Calculated properties

[vdW-DF2] CuAgGa4As2Te4 [C222]: energy relative to the composition-weighted average of CuGa2AsTe2 and AgGa2AsTe2 in their I-4m2 forms = 4.983 meV atom⁻¹